{"formula": "palladium aluminum silicide (PdAl2Si2)", "sg": "P-3m1", "case": "in the PdAl2Ge2 lattice", "xc": "DFT (PBEsol)", "calculated electronic band gap [eV]": 0.0}